Simulation summary

With DFT-PBEsol, we obtain for the band of the Si-O stretch of OH bonded to Si (mixed with the bend of OH bonded to Si; motion of the slab's own bonds; 6 modes per cell) at the reacting site after the step O-SiMe3* + [AlMe2(OiPr)]2 → O-Al2Me3(OiPr)2* + SiMe4 (earlier: SiMe3(NMe2) binds at O-H and loses NMe2 as HNMe2) on (101)-oriented alpha-cristobalite SiO2 with 4.9 Q3 Si-OH surface sites per nm² (1.6 nm² supercell) (remark: not checked against measurements; the product may have lower forms) an integrated IR absorption intensity per cell, polarised along the surface normal of 290 km/mol.